DFT results

Calculations on FeNiPtTa (space group Pmmm) with r2SCAN+SOC yield a Fe orbital moment for magnetization along the b axis of 0.034 μB.

Calculations on electrons in Cu2O2Sr (space group I41/amd) with HSE06+SOC yield a maximum PF/τ at 300 K of 9.5 ×10¹⁰ W/(m K² s), a maximum PF/τ at 600 K of 30 ×10¹⁰ W/(m K² s) and a maximum PF/τ at 900 K of 56 ×10¹⁰ W/(m K² s).

Calculations on the 193Ir Mössbauer spectrum of Ir2Y3 (space group R-3c) with r2SCAN yield an iridium quadrupole splitting Δ of -2.89 mm/s, an electric field gradient V_zz at Ir of -18.7 ×10²¹ V/m² and an asymmetry parameter η of the Ir EFG tensor of 0.00.

Calculations on F5HgRb (space group C2/m) with r2SCAN yield a magnitude of the Hg quadrupole coupling constant of 334 MHz and a Hg NQR frequency ν_NQR (highest line) of 167 MHz.

Calculations on I4NaNp (space group C2/m) with r2SCAN+rVV10 yield an E_hull of 43 meV per atom.

With r2SCAN+SOC, we obtain for MnRuSi (space group Pnma) an orbital moment of Mn for a-axis magnetisation of 0.021 μB, an orbital moment of Ru for a-axis magnetisation of 0.013 μB and a Mn orbital moment for magnetization along the b axis of 0.021 μB.

Calculations on triple perovskite Ba3Ir2NaO9 (space group P63/mmc) with r2SCAN+SOC yield a μ_orb of Ir (spins ∥ c) of -0.011 μB and an orbital moment of Ir for a-axis magnetisation of 0.073 μB.

Calculations on the 193Ir Mössbauer spectrum of Fe4IrNi15 (space group P4/mmm) with r2SCAN yield an iridium quadrupole splitting Δ of -0.98 mm/s, an electric field gradient V_zz at Ir of -6.38 ×10²¹ V/m² and an asymmetry parameter η of the Ir EFG tensor of 0.00.

Calculations on stannite BeCu2S4Sn with HSE06+SOC yield an intrinsic Seebeck coefficient along the c axis at 600 K of -114 uV/K.

Calculations on IrRuW2 (space group Pmma) with r2SCAN yield a magnitude of the Ir quadrupole coupling constant of 32.9 MHz and an Ir NQR frequency ν_NQR (highest line) of 16.7 MHz.

Calculations on a nitrogen-for-oxygen substitution in Al2O9Y4 (space group P21/c) (Wyckoff position 4e (0.11, 0.74, 0.54), at the chemical potential limit most favorable to the defect) with r2SCAN with HSE06 band edges yield a formation energy in the +1 charge state with the Fermi level at the valence band maximum of 0.43 eV.

With r2SCAN, we obtain for O4Rh2Sr (space group I41) a resistivity–mean free path product along the worst axis of 157 ×10⁻¹⁶ Ω m² and a spin polarisation of the current of -99 %.